{"compound": "ZnMn3N antiperovskite", "method": "r²SCAN", "theoretical band gap [eV]": 0.0}
{"compound": "Ni3Co", "space_group": "No. 139", "method": "WC", "theoretical band gap [eV]": 0.0}
{"compound": "SiGe", "space_group": "No. 12", "system": "external pressure of 2 GPa", "method": "HSE12", "theoretical band gap [eV]": 1.2, "expt.": "Si0.5Ge0.5 (alloy, amorphous): optical gap 1.43 eV (film, hydrogenated a-Si,Ge:H, about 50 at.% Ge, magnetron sputtered, Tauc plot)"}
{"compound": "CsIrSe2", "space_group": "P-3m1", "method": "PBEsol", "theoretical band gap [eV]": 1.0}
{"compound": "TiZr3S8", "space_group": "No. 166", "system": "external pressure of 2 GPa", "method": "rVV10", "theoretical band gap [eV]": 0.2}
{"compound": "wurtzite ZnO", "space_group": "P63mc", "method": "PBEsol", "theoretical band gap [eV]": 0.7, "expt.": "band gap 3.37 eV (wurtzite, bulk)"}
{"compound": "Zn2Mg2La", "space_group": "No. 139", "system": "lattice fixed to that of SrMg2Zn2", "method": "HSE06", "theoretical band gap [eV]": 0.0}
{"compound": "Pb4SrSe5", "space_group": "No. 71", "system": "lattice fixed to that of SrSn4Se5", "method": "B3LYP", "theoretical band gap [eV]": 1.7}